## MoGa$_6$Al$_7$Sb$_6$As$_7$Cl [R3, No. 146]
r²SCAN+rVV10 results
shear modulus G: 29 GPa
Young's modulus: 73 GPa

## perovskite-type rubidium tantalate
DFT (r2SCAN) results
shear modulus G: 138 GPa
Young's modulus: 339 GPa

## yttrium aluminum vanadium oxide Y$_2$AlVO$_6$ [P2$_1$/c, No. 14]
DFT (r2SCAN) results
shear modulus G: 104 GPa
Young's modulus: 267 GPa

## bismuth chloride oxide (BiOCl) [R$\bar{3}$m, No. 166]
r²SCAN+rVV10 results
shear modulus G: 16 GPa
Young's modulus: 41 GPa

## lanthanum nickel ruthenium silicide La$_4$NiRu$_2$Si [Pm, No. 6]
r²SCAN+rVV10 results
shear modulus G: 18 GPa
Young's modulus: 48 GPa

## Ba8Bi2O11 [Cm]
DFT (r2SCAN) results
shear modulus G: 28 GPa
Young's modulus: 73 GPa

## Pt$_2$SiP$_6$ [P2$_1$/c, No. 14]
DFT (r2SCAN) results
shear modulus G: 113 GPa
Young's modulus: 274 GPa

## Ba$_2$CuHfPO$_3$ [P4/nmm, No. 129]
r²SCAN+rVV10 results
shear modulus G: 64 GPa
Young's modulus: 161 GPa

## Li$_3$YAu$_{12}$ intermetallic [Im$\bar{3}$m, No. 229]
DFT (r2SCAN) results
shear modulus G: 11 GPa
Young's modulus: 33 GPa

## NaPaPd$_6$ intermetallic [P4/mmm, No. 123]
DFT (r2SCAN) results
shear modulus G: 54 GPa
Young's modulus: 143 GPa

## aluminium telluride (Al$_2$Te$_3$) [P2$_1$/c, No. 14]
r²SCAN+D4 results
shear modulus G: 9 GPa
Young's modulus: 24 GPa

## Lu2HfN3 [P-3m1]
DFT (r2SCAN) results
shear modulus G: 172 GPa
Young's modulus: 408 GPa

## cesium zirconium nitride CsZr$_4$N$_5$ [R$\bar{3}$m, No. 166]
r²SCAN+rVV10 results
shear modulus G: 98 GPa
Young's modulus: 247 GPa

## Cs$_2$As$_6$Te [P1, No. 1]
r²SCAN+rVV10 results
shear modulus G: 6 GPa
Young's modulus: 14 GPa

## Rh4HgZnTe2 [P4mm]
DFT (r2SCAN) results
shear modulus G: 22 GPa
Young's modulus: 56 GPa

## TaI$_2$Cl$_2$ [Immm, No. 71]
r²SCAN+rVV10 results
shear modulus G: 12 GPa
Young's modulus: 29 GPa

## Mn$_2$Pt$_5$Cd$_3$ intermetallic [P4/mmm, No. 123]
DFT (r2SCAN) results
shear modulus G: 64 GPa
Young's modulus: 171 GPa

## indium titanium tantalum oxide InTiTaO$_6$ [P312, No. 149]
DFT (r2SCAN) results
shear modulus G: 88 GPa
Young's modulus: 227 GPa

## Ba4PbZn2Ge3O14 [P21]
DFT (r2SCAN) results
shear modulus G: 31 GPa
Young's modulus: 81 GPa

## rubidium zirconium iodide Rb$_3$Zr$_2$I$_7$ [P$\bar{1}$, No. 2]
r²SCAN+rVV10 results
shear modulus G: 9 GPa
Young's modulus: 24 GPa

## Hf3Zr3Ni2 [Amm2]
DFT (r2SCAN) results
shear modulus G: 37 GPa
Young's modulus: 99 GPa

## KSbO2 [C2/c]
r²SCAN+rVV10 results
shear modulus G: 21 GPa
Young's modulus: 52 GPa

## thallium scandium indium sulfide Tl$_4$ScIn$_3$S$_8$ [Cc, No. 9]
DFT (r2SCAN) results
shear modulus G: 9 GPa
Young's modulus: 24 GPa

## GdSn3 [Pm-3m]
DFT (r2SCAN) results
shear modulus G: 20 GPa
Young's modulus: 54 GPa